Simulation summary

With DFT (r2SCAN), we obtain for Sn$_2$InY$_5$ in I4/mcm a DOS(E$_F$) of 0.52 per eV per atom. Calculations on C$_{12}$H$_{12}$N$_4$ in C2/c with r2SCAN+rVV10 yield a hull distance of 211 meV/atom, an E$_{coh}$ of 4.99 eV per atom and a mass per unit volume of 1.43 g cm⁻³. Calculations on CrNiIr2 in I4/mmm with DFT (r2SCAN) yield a local magnetic moment on Cr of 2.12 Bohr magnetons, a local magnetic moment on Ni of -0.82 Bohr magnetons and a local magnetic moment on Ir of -0.47 Bohr magnetons. Calculations on Ir$_2$CaSr$_7$O$_{12}$ in R32 with DFT (r2SCAN) yield a G of 54.8 GPa, an elastic modulus (E) of 141 GPa, a transverse contraction ratio of 0.29, a mass per unit volume of 6.38 g cm⁻³, an inverse volume compressibility of 109 GPa and an elastic anisotropy (universal index) of 0.35. With DFT (r2SCAN), we obtain for ScPdAg in Cmcm a Sc 3d projected DOS at the Fermi level (states/eV per Sc atom) of 0.75, a Pd 4d projected DOS at the Fermi level (states/eV per Pd atom) of 0.088 and an Ag 4d projected DOS at the Fermi level (states/eV per Ag atom) of 0.037. Calculations on Ga$_4$Ir$_3$MgSr$_2$ in P$\bar{4}$m2 with DFT (r2SCAN) yield a volume-specific absorption cross-section σ$_{abs}$/V of a small sphere in H₂O (400–700 nm) of 20 μm²/μm³ and a volume-specific absorption cross-section σ$_{abs}$/V of a small sphere in H₂O (700–1350 nm) of 5.4 μm²/μm³. Calculations on Sr3Al3NbSi2O14 in P321 with hybrid DFT (HSE06) yield a computed band gap of 5.65 eV. With r2SCAN+U+rVV10, we obtain for MnKCs$_2$Cl$_6$ in I4/mmm a local magnetic moment on Mn of 3.75 Bohr magnetons. Calculations on Ag$_3$Na$_4$RbF$_{12}$ in Im$\bar{3}$ with DFT (r2SCAN) yield a total magnetic moment per atom of 0.10 μB per atom. Calculations on W$_2$NiLa$_2$Ra$_2$O$_{12}$ in R$\bar{3}$m with r2SCAN+U yield a local magnetic moment on Ni of 1.70 Bohr magnetons. Calculations on HfBa$_2$P$_2$N$_6$ in R$\bar{3}$m with DFT (r2SCAN) yield an electron effective mass in the ab plane of 0.50 m0 and a c-axis electron effective mass of 1.5 m0. With DFT (r2SCAN), we obtain for Cu$_3$MoTi$_4$ in P4/mmm a mean atomic volume of 14.8 Å³ per atom. With DFT (r2SCAN), we obtain for Ga$_4$CuPt in P4/mmm a G of 31.7 GPa, an elastic modulus (E) of 86.7 GPa, a transverse contraction ratio of 0.37, a mass per unit volume of 8.90 g cm⁻³, an inverse volume compressibility of 108 GPa and an elastic anisotropy (universal index) of 0.55. With DFT (r2SCAN), we obtain for Pt$_6$Ca$_2$AsP in Pmmn a CIELAB lightness L* of 77, a CIE 1976 a* coordinate of 0.00, a CIE b* of -1 and a CIELAB chroma C* of 1. With r2SCAN shifted to the HSE06 gap, we obtain for Li6Ti2O7 in P-1 a 589 nm refractive index along an indicatrix axis inclined at 45° to b of 1.96, a principal refractive index at 589 nm (axis inclined 43° to c) of 1.98 and a refractive index for 589 nm light polarised at an angle of 22° to the a-axis of 2.02. With DFT (r2SCAN), we obtain for TiAl$_2$SrO$_6$ in C2/c a mean atomic volume of 13.2 Å³ per atom.